DFT results

Task: estimate the DFT (PBEsol) result for RbAgSe (No. 129).
Answer: elastic tensor component C33 37.98 GPa, elastic tensor component C44 10.23 GPa, Poisson's ratio νH in the Hill approximation 0.294, polycrystalline longitudinal elastic wave velocity vl 2.803 km/s, polycrystalline transverse sound velocity 1.514 km/s and θD from the mean sound velocity 167.5 K

Task: estimate the rVV10 result for TiSnS₃Se (No. 6) (under 4 GPa).
Answer: D(E) averaged from about 0.2 eV below to about 0.2 eV above EF 0.252 states/eV per atom

Q: What does DFT (PBEsol) give for In₅AlN₆ (No. 65)?
A: The wavenumber of the lowest-lying optical phonon at the Brillouin zone centre (negative if imaginary) is -223.9 cm-1.

Q: What does hybrid DFT (HSE06) give for Fr₂CuF₅ (No. 123)?
A: The compression modulus is 24 GPa.

Task: estimate the hybrid DFT (HSE06) result for Hf₃C₂N (No. 164).
Answer: volume 12.2 Å^3/atom

Task: estimate the DFT (r2SCAN) result for CdAlGaSe₂Te₂ (No. 5).
Answer: calculated density 4.993 g/cm3, avg. NN distance rNN 2.514 Å, lattice constant a 8.399 Å, b 11.27 Å, c 5.997 Å and conventional unit cell angle β 133.2 °

Task: estimate the PET-OMAD-S (machine-learned potential) result for Pb₂SbBr (No. 166).
Answer: E_f -0.37 eV per atom

Q: What does DFT (PBEsol) give for IrSbP (No. 14) (ε_biax = -1.5% in the (001) plane) (remark: without LO-TO splitting)?
A: The ω_max(Γ) is 482 cm-1.